DFT results

We ran r²SCAN+rVV10 on the reaction [C4H8O]* + Mo(PhEt)2 → [C4H8O]Mo(PhEt)* + PhEt (Mo(PhEt)2 = bis(ethylbenzene)molybdenum) at a full inhibitor layer of butanal (bound by butanal → C4H8O*; 0.9 per nm²) on NH2/NH-terminated amorphous Si3N4 (4.3 NH2/nm², 4.3 NH/nm²) (1.16 nm² cell) (remark: not checked against measurements; its edge-sharing tetrahedra may be unusually reactive; one patch of a glass that a learned potential made; the slab has a lower form) and found that its reaction energy to the adsorbed products, relative to the separated reactants is 0.24 eV and its E(separated products) − E(separated reactants) is 1.13 eV.